When TaMoCu3Ni3 (space group P-6m2) (1 + 1 superlattice) is calculated with MS-B86bl, the theoretical Eg is 0.00 eV.
We ran MACE-MPA-0 (machine-learned potential) on Sc4Au2ZnAl (space group R-3m) and found that its C44 is 31.79 GPa, its frequency of the highest optical mode at Γ in the computed cell is 240.8 cm^-1, its Voigt-Reuss-Hill Poisson ratio ν_VRH is 0.302, its longitudinal wave velocity of the polycrystalline aggregate is 4.225 km/s, its transverse sound velocity vt of the polycrystalline aggregate is 2.248 km/s and its elastic Debye temperature θD is 277.8 K.
We ran r²SCAN+rVV10 on Ti3Pb (space group Pm-3n) (remark: doubtful: the cells may be in different spin or electronic states, so their differences needn't come from the stated change) and found that its E_form is -0.19 eV/atom.
When TaFe2Pt (space group P4/mmm) is calculated with DFT-PBEsol, the volume per atom is 13.2 Å3/atom.